Computed values

Formula	Functional	Remark	Grain boundary energy [J/m²]	Excess volume per area [Å]
the Σ9 (11 11 -1)/(-1-11)[1-10] asymmetric tilt grain boundary in fcc Al	r²SCAN	this method missed its lab check	0.612	0.43